We ran r2SCAN on Ti3N2 in R-3c (on the lattice of Zr3N2) and found that its calculated band gap is 0.00 eV.
We ran HSE06 on Al$_4$PN$_2$Sb in P-4m2 and found that its K$_0$ is 115 GPa.
We ran r2SCAN+rVV10 on TiCu$_7$ in Fm-3m and found that its average volume per atom is 12.1 Å³ per atom.
When AgGaGeSe4 in I-4 is calculated with r2SCAN+D3(BJ)-ATM, the average volume per atom is 25.0 Å³ per atom.